Calculations on an O atom (bonded to 1 H at 0.99 Å, 1 Al at 1.94 Å and 1 In at 2.27 Å; bonded to the added H; 0.6 Å into the amorphous In3GaZn2O8 from the interface) at an In vacancy with added H (charge 0; 1.7 Å into the amorphous In3GaZn2O8 from the interface) in a stack of amorphous Al2O3 on amorphous In3GaZn2O8 with PBEsol ΔSCF on HSE06 geometries (remark: atoms' shifts narrowly missed their lab check; one small model of the interface) yield a core-level O 1s binding-energy shift (relative to the same atom without the defect) of 1.23 eV, an initial-state part of the O 1s shift (relative to the same atom without the defect) of 0.60 eV and a final-state (screening) part of the O 1s shift (relative to the same atom without the defect) of 0.63 eV. Calculations on an O atom (bonded to 2 Si at 1.63 Å with an angle of 135°; 4.0 Å from the defect's centre; 4.5 Å into the amorphous SiO2 from the other interface) at interstitial H (charge +1; 6.7 Å into the amorphous SiO2 from the interface) in a stack of interface model of monoclinic HfO2(001) on a-SiO2 with PBEsol ΔSCF on HSE06 geometries (remark: atoms' shifts narrowly missed their lab check; one small model of the interface) yield a core-level O 1s binding-energy shift (relative to the same atom without the defect) of 0.75 eV, an initial-state part of the O 1s shift (relative to the same atom without the defect) of 0.73 eV and a final-state (screening) part of the O 1s shift (relative to the same atom without the defect) of 0.02 eV. With HSE06 ΔSCF on r2SCAN+rVV10 geometries, we obtain for an O atom (in OH; bonded to H, and to C of the surface; accepting an H bond from O, donating an H bond to O) of reacted H2O (split into CH4O (with CH3 from the slab, with no bond to the surface) and H (on O)) on (101) facet of SiO2 in the α-cristobalite phase capped with 4.9 OCH3 per nm² (0.61 nm⁻² coverage) (remark: not checked against measurements; other products may be lower) a core-level O 1s binding-energy shift (relative to O bonded to 2 H in gaseous H2O) of -2.22 eV. Calculations on an O atom (neighbours Ga at 1.86 Å (which has 4 O), Ga at 1.92 Å (3 O), Ga at 1.98 Å (5 O); 2.4 Å from the defect) at an O vacancy (charge 0; the missing O was bonded to 1 In and 2 Ga; nearest metals In at 1.4 Å, Ga at 1.5 Å, Ga at 2.5 Å, In at 3.4 Å and Ga at 3.6 Å) in non-crystalline In-Ga oxide of metal composition In:Ga = 1:5 with HSE06 ΔSCF on r2SCAN geometries (remark: not checked against measurements; a learned potential made the glass) yield a core-level O 1s binding-energy shift (relative to its element's mean in the defect-free film) of 0.10 eV. Calculations on an O atom (bonded to 2 Si at 1.61 to 1.62 Å with an angle of 133°; 5.0 Å from the defect's centre; 1.9 Å into the amorphous SiO2 from the interface) at an O vacancy (charge 0; 3.1 Å into the amorphous SiO2 from the interface) in a stack of non-crystalline Al2O3 layer over a non-crystalline SiO2 underlayer with r2SCAN ΔSCF on HSE06 geometries (remark: atoms' shifts narrowly missed their lab check; one small model of the interface; includes this model's interface dipole) yield a core-level O 1s binding-energy shift (relative to the mean line inside the amorphous Al2O3 without the defect) of 0.83 eV. With r2SCAN ΔSCF, we obtain for Ge on Y's site next to Ge on Y's site in cubic Y2O3 (Ia-3) (charge 0, on the Y site with 6 O at 2.25 to 2.33 Å and the Y site with 6 O at 2.28 Å, atom: O with 1 Ge at 1.77 Å and 2 Y at 2.38 to 2.47 Å, 1.8 Å from the defect) (remark: such values missed their lab check) a core-level O 1s binding-energy shift (relative to the perfect crystal) of 0.47 eV, an initial-state part of the O 1s shift (relative to the perfect crystal) of 0.49 eV and a final-state (screening) part of the O 1s shift (relative to the perfect crystal) of -0.02 eV. Calculations on an O atom (in C2H3O2; bonded to C, and to Zn of the surface; one of 2 alike) of reacted acetic acid (split into C2H3O2 (on Zn) and H (on O)) on clean wz-ZnO(10-10) surface (0.75 nm⁻² coverage) with PBEsol ΔSCF on r2SCAN+rVV10 geometries (remark: not checked against measurements; other products may be lower) yield a core-level O 1s binding-energy shift (relative to O bonded to C in gaseous AcOH) of -1.21 eV. Calculations on an O atom (in C6H17HfN2O; bonded to H and Hf) of the adsorbed product of the step O-Hf(NEtMe)3* + H2O → O-Hf(NEtMe)2(OH)* + HNEtMe (earlier: Hf(NEtMe)4 binds at O-H and loses NEtMe as HNEtMe) on amorphous InGaZnO4 with 6.9 OH groups/nm² (0.86 nm⁻² coverage) with r2SCAN ΔSCF on r2SCAN+rVV10 geometries (remark: not checked against measurements; one small patch, and a learned potential made the glass; the surface is metastable, as it has a lower form; the product may have lower forms) yield a core-level O 1s binding-energy shift (relative to O bonded to 2 H in gaseous H2O) of -3.99 eV, an initial-state part of the O 1s shift (relative to O bonded to 2 H in gaseous H2O) of -0.94 eV and a final-state (screening) part of the O 1s shift (relative to O bonded to 2 H in gaseous H2O) of -3.05 eV.